DFT results

crystal  space group  system  functional  remark  principal ⁶⁹Ga hyperfine value (smallest in size) [MHz]  principal ⁶⁹Ga hyperfine value (middle in size) [MHz]  principal ⁶⁹Ga hyperfine value (largest in size) [MHz]
beta-Ga2O3  C2/m  Sn on Ga's site next to a vacancy of Ga, charge 0, spin 1, on the Ga site with 4 O at a mean 1.84 Å and the Ga site with 4 O at a mean 1.84 Å, about C2h symmetry, nucleus: Ga with 4 O at 1.82 to 1.86 Å, 4.28 Å from the atom with the most spin, mean of 2 alike  HSE06  the isotropic part lacks core polarization  -1.84  -2.17  -2.30
zinc blende gallium arsenide  -  arsenic vacancy defect complexed with gallium-site beryllium, charge -1, spin 1/2, about Cs symmetry, nucleus: Ga with 3 As at 2.51 to 2.64 Å and 1 Ga at 2.85 Å, 3.55 Å from the atom with the most spin, mean of 2 alike  HSE06  this charge is never the stable one; the isotropic part lacks core polarization  212  220  242
hexagonal gallium nitride  -  gallium-site manganese complexed with gallium-site cadmium, charge +1, spin 1, about Cs symmetry, nucleus: Ga with 4 N at 1.92 to 2.01 Å, 3.22 Å from the atom with the most spin, mean of 2 alike  HSE06  the isotropic part lacks core polarization  25.7  26.0  31.7
alpha-quartz silica  -  silicon-site gallium complexed with silicon-site aluminum, charge -1, spin 1/2, about C1 symmetry, nucleus: Ga with 4 O at 1.78 to 1.90 Å, part of the defect, 1.9 Å from the atom with the most spin  HSE06  the isotropic part lacks core polarization  -74.1  -78.4  -80.2
monoclinic zirconia  P21/c, no. 14  zirconium-site niobium complexed with zirconium-site gallium, charge -1, spin 1/2, about C1 symmetry, nucleus: Ga with 5 O at 1.93 to 2.09 Å, part of the defect, 3.15 Å from the atom with the most spin  HSE06  the isotropic part lacks core polarization  104  104  107